Calculated properties

atomic hydrogen adsorbed on iridium (111) with iodine preadsorbed at 4.8 atoms/nm², supercell area of 1.03 nm²; rev-vdW-DF2; d(H_ads–Ir_surf), shortest 1.60 Å
SiH2Cl2 adsorbed on Si-terminated IrSi(011) (axes b < a < c) carrying 10.2 preadsorbed F per nm², supercell area of 1.57 nm²; rev-vdW-DF2 (remark: the surface itself rearranges; the layer rearranges into a lower form than its reference; an adsorbed state may be short-lived; it may split as it lands; the layer has a lower arrangement that the search missed; the search may have missed a lower arrangement of the layer; may include a further rebuilding of the surface); d(H_ads–Ir_surf), shortest 1.98 Å; length of the Cl–Si bond in the adsorbed state 2.03 Å; largest Si-H bond length inside the adsorbate 1.59 Å